{"formula": "the aqueous cleavage of the Sc-O bond of Sc(OH)2(H2O)-OSc(OH)2(H2O) (a cluster model of Sc2O3) by OH⁻", "case": "3 further explicit waters, etchant at 1 mol/L, hydrolysis", "xc": "ωB97M-V/SMD//B3LYP-D4", "remark": "this method missed its lab check; the change with temperature is unreliable; a lower path may exist; the metal has fewer neighbors than in many solids, so may react far more easily than its film; the metal may hold too few waters; ωB97M-V's barriers on metals are below measured ones; forms with a further bridge, which can be much lower, were left out", "Δ‡G at 80 °C (greatest increase from the reactants or any preceding local minimum) [kJ mol⁻¹]": 40.4}
{"formula": "reaction of H3PO4 in water that breaks the Si-O bond of Si(OH)3-OSi(CH3)3 (cluster model of a silylated oxide or low-k film)", "case": "3 further explicit waters, etchant at 1 mol/L, associative path", "xc": "ωB97M-V/SMD//B3LYP-D4", "remark": "this method missed its lab check; the change with temperature is unreliable", "Δ‡G at 80 °C (greatest increase from the reactants or any preceding local minimum) [kJ mol⁻¹]": 91.3, "log10 k (Eyring, per bond, k in s⁻¹, 80 °C, 1 M etchant)": -0.6, "Δ‡G at 160 °C (greatest increase from the reactants or any preceding local minimum) [kJ mol⁻¹]": 110.2, "log10 k (Eyring, per bond, k in s⁻¹, 160 °C, 1 M etchant)": -0.3}
{"formula": "cleavage of the Si-Si linkage in the Si cluster model SiH3-SiH3 by H2O in aqueous solution", "case": "1 further explicit water, in pure water, direct path with no adduct", "xc": "ωB97M-V/SMD//B3LYP-D4", "remark": "this method missed its lab check; the change with temperature is unreliable", "Δ‡G at 80 °C (greatest increase from the reactants or any preceding local minimum) [kJ mol⁻¹]": 160.9, "log10 of the per-bond transition state theory rate in s⁻¹ at 80 °C in pure H2O": -10.9, "Δ‡G at 160 °C (greatest increase from the reactants or any preceding local minimum) [kJ mol⁻¹]": 170.7, "log10 of the per-bond transition state theory rate in s⁻¹ at 160 °C in pure H2O": -7.6}
{"formula": "Si-O bond breaking by aqueous N(CH3)4⁺ OH⁻ etchant in the Si(CH3)(OH)2-OSi(OH)3 cluster model of low-k carbon-doped oxide", "case": "3 further explicit waters, etchant at 1 mol/L, its parts already together, associative path", "xc": "ωB97M-V/SMD//B3LYP-D4", "remark": "this method missed its lab check; the change with temperature is unreliable", "Δ‡G at 80 °C (greatest increase from the reactants or any preceding local minimum) [kJ mol⁻¹]": 65.5, "log10 k (Eyring, per bond, k in s⁻¹, 80 °C, 1 M preassociated etchant)": 3.2}
{"formula": "aqueous Si(OH)3-H + NH2O⁻ reaction (Si-H bond broken)", "case": "3 further explicit waters, etchant at 1 mol/L, associative path", "xc": "ωB97M-V/SMD//B3LYP-D4", "remark": "this method missed its lab check; the change with temperature is unreliable", "Δ‡G at 80 °C (greatest increase from the reactants or any preceding local minimum) [kJ mol⁻¹]": 65.0, "log10 k (Eyring, per bond, k in s⁻¹, 80 °C, 1 M etchant)": 3.3}
{"formula": "oxidation of the Si-Si bond in the silicon cluster model SiF3-SiH3 by H2SO5 in aqueous solution", "case": "3 further explicit waters, etchant at 1 mol/L, its parts already together, multistep oxidation", "xc": "ωB97M-V/SMD//B3LYP-D4", "remark": "this method missed its lab check; the change with temperature is unreliable", "Δ‡G at 80 °C (greatest increase from the reactants or any preceding local minimum) [kJ mol⁻¹]": 83.6, "log10 k (Eyring, per bond, k in s⁻¹, 80 °C, 1 M preassociated etchant)": 0.5, "Δ‡G at 130 °C (greatest increase from the reactants or any preceding local minimum) [kJ mol⁻¹]": 93.1, "log10 k (Eyring, per bond, k in s⁻¹, 130 °C, 1 M preassociated etchant)": 0.9}